DFT results

According to rev-vdW-DF2, the band of the Si-O stretch of OH bonded to Hf and Si (one mode per cell) at the reacting site after the step O-H* + HfCl4 → O-HfCl3* + HCl on α-cristobalite SiO2(101) with 4.9 single silanols per nm² (1.6 nm² cell) (remark: the product may have lower forms) has an average length of the bonds undergoing the stretching vibration of 1.688 Å.